First-principles data

## TaNSe (P21/c), (010) surface, 11.5 Å film
DFT-PBEsol results
conduction band minimum below the vacuum level: 5.86 eV

## ScAl3O6 (R3), Zr substituting for Sc, 1 in 4
mBJ results
total spin moment m_s of the cell: 1 μB
maximum site-projected spin moment: 0.704 μB

## Mg₂Br₃I (P3m1, trigonal)
PBE0 results
calculated widest band gap in the vicinity of the Fermi level: 4.767 eV
calculated energy separation between the highest filled and lowest empty states: 4.767 eV

## Cd8SSeTe6 (Pmm2)
AM05 results
remark: doubtful: it includes the strain energy of another functional's geometry
formation enthalpy: -0.44 eV per atom